First-principles data

- the reaction H2O* → OH* + H* on Si-terminated tetragonal MoSi2(112) precovered with 14.5 O per nm², 1.24 nm² cell: RPBE//rev-vdW-DF2 (remark: the surface itself rearranges; the layer has a lower arrangement that the search missed; the barrier may be too high, as the path starts above the reactants' lowest state; the layer rearranges into a higher form than its reference, and a lower one may exist; may include a further rebuilding of the surface) energy barrier for the surface reaction from the adsorbed initial state 1.39 eV
- the gas-phase dissociation SiCl2I2⁺ → SiCl2I⁺ + I: ωB97M-V//ωB97X-D3(BJ) (remark: not checked against measurements) energy of dissociation at 0 K 1.05 eV
- Zr(NEtMe)4 adsorbed on bare α-quartz SiO2(0001), closed by siloxane bridges, coverage 0.70 per nm², intact: ωB97M-V//r²SCAN+rVV10 (remark: not checked against measurements) adsorption energy E_ads (negative = exothermic) -0.88 eV
- freestanding anatase-phase (I41/amd) TiO2 nanosheet with (110) faces and 6 cation layers, bare: r²SCAN+rVV10 (remark: the same calculation in HSE06 missed its lab check; the k-mesh can miss a band edge) ionization energy (IE) from the bulk VBM to the mean vacuum level of the two faces 7.17 eV